compound, method, remark, thermodynamic threshold (T = 0 K) [eV]
gas-phase dissociative ionization e⁻ + In(MeCp)Me2 → InMe2⁺ + MeCp + 2 e⁻, B2GP-PLYP-D3(BJ)//ωB97X-D3(BJ), not checked against measurements, 8.41